Simulation summary

r2SCAN gives Zn₂PdZr (Pmmn, no. 59) a bare Drude plasma energy of 3.47 eV, a minimum Drude plasma frequency over polarization directions of 2.80 eV, a ħω of the lowest plasmon of 13.90 eV, a solar-weighted absorptance of an optically thick sample of 47 %, a visible light transmission (VLT) through a 10 nm film of 22 % and a width of the photon-energy range with hyperbolic dispersion of 0.00 eV.
r2SCAN predicts that Ga₂RhRu (Fm-3m, no. 225) has a bare Drude plasma energy of 6.23 eV, a ħω of the lowest plasmon of 19.96 eV, a solar-weighted absorptance of an optically thick sample of 45 %, a visible light transmission (VLT) through a 10 nm film of 31 % and a mean ε2 over 800–2500 nm (interband only, no Drude term) of 11.
r2SCAN gives Al₄Ir₂RuLa (R-3m, no. 166) a bare Drude plasma energy of 3.77 eV, a minimum Drude plasma frequency over polarization directions of 2.19 eV, a ħω of the lowest plasmon of 16.24 eV, a plasmonic quality factor −ε_1/ε_2 at 633 nm of 0.02, a solar-weighted absorptance of an optically thick sample of 47 % and a visible light transmission (VLT) through a 10 nm film of 33 %.
r2SCAN predicts that FeAl2B2 (P4/mbm) has a bare Drude plasma energy of 4.00 eV, a minimum Drude plasma frequency over polarization directions of 3.57 eV, a ħω of the lowest plasmon of 22.25 eV, a solar-weighted absorptance of an optically thick sample of 53 %, a visible light transmission (VLT) through a 10 nm film of 31 % and a width of the photon-energy range with hyperbolic dispersion of 0.00 eV.
r2SCAN gives Sr2Mg6Ag3 (P-62m) a bare Drude plasma energy of 5.14 eV, a minimum Drude plasma frequency over polarization directions of 4.78 eV, a ħω of the lowest plasmon of 8.73 eV, a plasmonic quality factor −ε_1/ε_2 at 633 nm of 2.3, a solar-weighted absorptance of an optically thick sample of 18 % and a visible light transmission (VLT) through a 10 nm film of 43 %.
r2SCAN gives Cu₂PdCa₂ (Immm, no. 71) a bare Drude plasma energy of 5.02 eV, a minimum Drude plasma frequency over polarization directions of 4.20 eV, a ħω of the lowest plasmon of 8.43 eV, a plasmonic quality factor −ε_1/ε_2 at 633 nm of 0.72, a solar-weighted absorptance of an optically thick sample of 39 % and a visible light transmission (VLT) through a 10 nm film of 46 %.
r2SCAN gives Mg6Pd7Al16 (Fm-3m) a bare Drude plasma energy of 3.34 eV, a ħω of the lowest plasmon of 15.77 eV, a plasmonic quality factor −ε_1/ε_2 at 633 nm of 0.48, a solar-weighted absorptance of an optically thick sample of 34 %, a visible light transmission (VLT) through a 10 nm film of 21 % and a mean ε2 over 800–2500 nm (interband only, no Drude term) of 49.
r2SCAN gives GaAu₂SrGe (P4/nmm, no. 129) a bare Drude plasma energy of 5.30 eV, a minimum Drude plasma frequency over polarization directions of 5.04 eV, a ħω of the lowest plasmon of 12.76 eV, a plasmonic quality factor −ε_1/ε_2 at 633 nm of 0.01, a solar-weighted absorptance of an optically thick sample of 37 % and a visible light transmission (VLT) through a 10 nm film of 26 %.
r2SCAN+rVV10 gives LaCaSr₂Te₄ (P2/m, no. 10) a bare Drude plasma energy of 2.85 eV, a minimum Drude plasma frequency over polarization directions of 2.69 eV, a ħω of the lowest plasmon of 1.11 eV, an onset of interband transitions of 0.76 eV, a width Δ(ħω) of the transparency band above the plasmon of 0.06 eV and a solar-weighted absorptance of an optically thick sample of 76 %.
r2SCAN gives RhNiSi₂ (P4mm, no. 99) a bare Drude plasma energy of 4.72 eV, a minimum Drude plasma frequency over polarization directions of 4.50 eV, a ħω of the lowest plasmon of 21.46 eV, an onset of interband transitions of 0.52 eV, a solar-weighted absorptance of an optically thick sample of 50 % and a visible light transmission (VLT) through a 10 nm film of 22 %.
r2SCAN predicts that Co₂TiZr₂Sc (Ibam, no. 72) has a bare Drude plasma energy of 3.38 eV, a minimum Drude plasma frequency over polarization directions of 3.24 eV, a ħω of the lowest plasmon of 14.92 eV, a solar-weighted absorptance of an optically thick sample of 45 %, a visible light transmission (VLT) through a 10 nm film of 19 % and a width of the photon-energy range with hyperbolic dispersion of 0.00 eV.
r2SCAN gives ZnAgLa (C2/m, no. 12) a bare Drude plasma energy of 3.69 eV, a minimum Drude plasma frequency over polarization directions of 3.12 eV, a ħω of the lowest plasmon of 11.62 eV, a plasmonic quality factor −ε_1/ε_2 at 633 nm of 0.79, a solar-weighted absorptance of an optically thick sample of 33 % and a visible light transmission (VLT) through a 10 nm film of 35 %.
r2SCAN gives Ba2MgAg3As4 (P-4m2) a bare Drude plasma energy of 3.85 eV, a minimum Drude plasma frequency over polarization directions of 0.49 eV, a ħω of the lowest plasmon of 11.87 eV, a solar-weighted absorptance of an optically thick sample of 57 %, a visible light transmission (VLT) through a 10 nm film of 40 % and a width of the photon-energy range with hyperbolic dispersion of 1.00 eV.
r2SCAN gives γ-Ni₃Mo a bare Drude plasma energy of 3.89 eV, a minimum Drude plasma frequency over polarization directions of 2.37 eV, a ħω of the lowest plasmon of 9.83 eV, a solar-weighted absorptance of an optically thick sample of 35 %, a visible light transmission (VLT) through a 10 nm film of 8 % and a width of the photon-energy range with hyperbolic dispersion of 0.00 eV.
r2SCAN predicts that Ga₄Ag₅Sr₂ (Fmmm, no. 69) has a bare Drude plasma energy of 4.06 eV, a minimum Drude plasma frequency over polarization directions of 3.73 eV, a ħω of the lowest plasmon of 9.82 eV, a plasmonic quality factor −ε_1/ε_2 at 633 nm of 0.73, a solar-weighted absorptance of an optically thick sample of 33 % and a visible light transmission (VLT) through a 10 nm film of 29 %.
r2SCAN gives Ga₉Zr₂Y (P4/mmm, no. 123) a bare Drude plasma energy of 6.02 eV, a ħω of the lowest plasmon of 14.87 eV, a plasmonic quality factor −ε_1/ε_2 at 633 nm of 0.14, a solar-weighted absorptance of an optically thick sample of 31 %, a visible light transmission (VLT) through a 10 nm film of 17 % and a width of the photon-energy range with hyperbolic dispersion of 0.00 eV.
r2SCAN predicts that Cu7Zn3 (C2/m) has a bare Drude plasma energy of 9.00 eV, a minimum Drude plasma frequency over polarization directions of 8.90 eV, a ħω of the lowest plasmon of 10.51 eV, a plasmonic quality factor −ε_1/ε_2 at 633 nm of 5.4, a solar-weighted absorptance of an optically thick sample of 16 % and a visible light transmission (VLT) through a 10 nm film of 53 %.
r2SCAN predicts that Sn₂Cu₂Mg₂La (R-3m, no. 166) has a bare Drude plasma energy of 3.63 eV, a minimum Drude plasma frequency over polarization directions of 3.16 eV, a ħω of the lowest plasmon of 13.02 eV, a solar-weighted absorptance of an optically thick sample of 50 %, a visible light transmission (VLT) through a 10 nm film of 26 % and a width of the photon-energy range with hyperbolic dispersion of 0.00 eV.
r2SCAN predicts that InPd₂Hf₂ (P4/mbm, no. 127) has a bare Drude plasma energy of 3.95 eV, a minimum Drude plasma frequency over polarization directions of 2.53 eV, a ħω of the lowest plasmon of 13.66 eV, a solar-weighted absorptance of an optically thick sample of 43 %, a visible light transmission (VLT) through a 10 nm film of 22 % and a width of the photon-energy range with hyperbolic dispersion of 0.00 eV.
r2SCAN gives AlPtY₂ (P2₁/m, no. 11) a bare Drude plasma energy of 3.00 eV, a minimum Drude plasma frequency over polarization directions of 2.20 eV, a ħω of the lowest plasmon of 13.16 eV, a plasmonic quality factor −ε_1/ε_2 at 633 nm of 0.46, a solar-weighted absorptance of an optically thick sample of 42 % and a visible light transmission (VLT) through a 10 nm film of 38 %.
r2SCAN predicts that AlRhPt₂ (Cmmm, no. 65) has a bare Drude plasma energy of 6.12 eV, a minimum Drude plasma frequency over polarization directions of 5.28 eV, a ħω of the lowest plasmon of 14.55 eV, a plasmonic quality factor −ε_1/ε_2 at 633 nm of 0.27, a solar-weighted absorptance of an optically thick sample of 33 % and a visible light transmission (VLT) through a 10 nm film of 21 %.
r2SCAN gives Ga₅Ru₄Ni (P4/mmm, no. 123) a bare Drude plasma energy of 5.73 eV, a minimum Drude plasma frequency over polarization directions of 4.36 eV, a ħω of the lowest plasmon of 20.26 eV, a solar-weighted absorptance of an optically thick sample of 40 %, a visible light transmission (VLT) through a 10 nm film of 38 % and a width of the photon-energy range with hyperbolic dispersion of 0.00 eV.
r2SCAN gives Ba2InSn7 (P-4m2) a bare Drude plasma energy of 4.96 eV, a minimum Drude plasma frequency over polarization directions of 1.55 eV, a ħω of the lowest plasmon of 11.07 eV, a plasmonic quality factor −ε_1/ε_2 at 633 nm of 0.03, a solar-weighted absorptance of an optically thick sample of 36 % and a visible light transmission (VLT) through a 10 nm film of 20 %.
r2SCAN+rVV10 gives BiRhBaSb (P4/nmm, no. 129) a bare Drude plasma energy of 4.93 eV, a minimum Drude plasma frequency over polarization directions of 1.04 eV, a ħω of the lowest plasmon of 12.07 eV, a plasmonic quality factor −ε_1/ε_2 at 633 nm of 0.49, a solar-weighted absorptance of an optically thick sample of 43 % and a visible light transmission (VLT) through a 10 nm film of 48 %.
r2SCAN predicts that Ru₂ZrSi₂ (I4/mmm, no. 139) has a bare Drude plasma energy of 5.13 eV, a minimum Drude plasma frequency over polarization directions of 4.50 eV, a ħω of the lowest plasmon of 18.92 eV, a solar-weighted absorptance of an optically thick sample of 46 %, a visible light transmission (VLT) through a 10 nm film of 31 % and a width of the photon-energy range with hyperbolic dispersion of 0.00 eV.
r2SCAN gives RhRuHfMg (F-43m, no. 216) a bare Drude plasma energy of 5.78 eV, a ħω of the lowest plasmon of 13.90 eV, a plasmonic quality factor −ε_1/ε_2 at 633 nm of 0.41, a solar-weighted absorptance of an optically thick sample of 43 %, a visible light transmission (VLT) through a 10 nm film of 39 % and a mean ε2 over 800–2500 nm (interband only, no Drude term) of 22.
r2SCAN predicts that TiFe4Ga (F-43m) has a bare Drude plasma energy of 3.42 eV, a ħω of the lowest plasmon of 16.30 eV, a solar-weighted absorptance of an optically thick sample of 39 %, a visible light transmission (VLT) through a 10 nm film of 19 % and a mean ε2 over 800–2500 nm (interband only, no Drude term) of 51.
r2SCAN predicts that RuTcTi₂ (Fm-3m, no. 225) has a bare Drude plasma energy of 6.37 eV, a ħω of the lowest plasmon of 10.92 eV, a solar-weighted absorptance of an optically thick sample of 41 %, a visible light transmission (VLT) through a 10 nm film of 9 % and a mean ε2 over 800–2500 nm (interband only, no Drude term) of 13.
r2SCAN predicts that AuZrHfN (Cmcm, no. 63) has a bare Drude plasma energy of 3.26 eV, a minimum Drude plasma frequency over polarization directions of 2.51 eV, a ħω of the lowest plasmon of 15.06 eV, a plasmonic quality factor −ε_1/ε_2 at 633 nm of 0.01, a solar-weighted absorptance of an optically thick sample of 45 % and a visible light transmission (VLT) through a 10 nm film of 23 %.
r2SCAN gives Yb2Ni12P7 (P-6) a bare Drude plasma energy of 2.26 eV, a minimum Drude plasma frequency over polarization directions of 1.76 eV, a ħω of the lowest plasmon of 19.51 eV, a plasmonic quality factor −ε_1/ε_2 at 633 nm of 0.15, a solar-weighted absorptance of an optically thick sample of 45 % and a visible light transmission (VLT) through a 10 nm film of 33 %.
r2SCAN predicts that Ni9InGe2 (P4/mmm) has a bare Drude plasma energy of 2.44 eV, a minimum Drude plasma frequency over polarization directions of 2.11 eV, a ħω of the lowest plasmon of 17.35 eV, a plasmonic quality factor −ε_1/ε_2 at 633 nm of 0.60, a solar-weighted absorptance of an optically thick sample of 33 % and a visible light transmission (VLT) through a 10 nm film of 22 %.
r2SCAN gives ordered Ba₀.₅Sr₀.₅Zn₂ (Immm, no. 71) a bare Drude plasma energy of 4.39 eV, a minimum Drude plasma frequency over polarization directions of 3.51 eV, a ħω of the lowest plasmon of 9.97 eV, a plasmonic quality factor −ε_1/ε_2 at 633 nm of 1.4, a solar-weighted absorptance of an optically thick sample of 30 % and a visible light transmission (VLT) through a 10 nm film of 49 %.